First-principles data

According to rev-vdW-DF2, atomic H adsorbed on Ru(0001) precovered with 2.5 (EtCp) per nm² (1.59 nm² cell) has a minimum adsorbate–surface H–Ru distance of 1.89 angstrom.